DFT results

Y3RhAl3Sn2 (P31m, #157), neutral Al antisite on the Y site (Al_Y), cell size N_atoms = 27; GGA-PBEsol; density of states N(E) averaged over approximately EF ± 0.4 eV 0.375 states/eV per atom
CoNi5S8 (I-4m2); vdW-DF2; density of states N(E) averaged over approximately EF ± 0.4 eV 0.593 states/eV per atom
D019 Ti3In (P63/mmc), Nb substituting for In, 1 in 6; OFR2; density of states N(E) averaged over approximately EF ± 0.4 eV 1.187 states/eV per atom
Hf2ZrCu5 (I4/mmm, #139); SOGGA; density of states N(E) averaged over approximately EF ± 0.4 eV 0.592 states/eV per atom